{"formula": "hydrogen interstitial (H_i) in a-In-Sn-Zn-O with In:Sn:Zn = 1:1:1", "case": "averaged over samples, Fermi level at E_C, chemical potential from ½H₂", "xc": "HSE06 (relaxed in HSE06)", "remark": "a learned potential made the glass; the activation energy is too high, to judge by measurements on In-Ga-Zn oxides", "lowest formation energy plus long-range migration barrier (charge +1) [eV]": -0.04}
{"formula": "dissociation of adsorbed CH₃CH₂I into adsorbed CH₂CH₂I and H on F-precovered Ir(111) (11.6 F atoms per nm²)", "case": "periodic surface cell of 1.03 square nanometres", "xc": "harmonic transition-state theory on rev-vdW-DF2", "remark": "this method missed its lab check on clean surfaces' barriers", "log10 of the forward rate constant in s⁻¹ (200 °C)": 2.5, "log10 of the forward rate constant in s⁻¹ (300 °C)": 4.1, "log10 of the forward rate constant in s⁻¹ (400 °C)": 5.2, "log10 of the backward rate constant in s⁻¹ (300 °C, per site at unit coverages)": 4.5}
{"formula": "3C-SiC", "sg": "F-43m", "case": "Al on Si's site next to a vacancy of C, 3C polytype, charge 0, spin 1/2, about Cs symmetry, nucleus: C with 4 Si at 1.88 to 1.90 Å, 1.9 Å from the atom with the most spin", "xc": "HSE", "isotropic ¹³C hyperfine coupling a [MHz]": 12.7, "axial ¹³C hyperfine coupling b (A∥ = a + 2b) [MHz]": 2.33, "net spin on the atom (in its Voronoi cell) [electrons]": 0.023, "net s spin on the atom (in its PAW sphere) [electrons]": 0.002, "net p spin on the atom (in its PAW sphere) [electrons]": 0.009}
{"formula": "bare β-Ga2O3(010)", "case": "band of the antisymmetric N-C stretch of CH3 bonded to N (mixed with the skeletal bend at Ga bonded to N and three O; one mode per cell) at the reacting site after the step SiMe3(NMe2) → SiMe3* + NMe2*, 1.4 nm² cell", "xc": "GGA-PBEsol", "remark": "the product may have lower forms", "mean length of the stretching bonds [Å]": 1.482}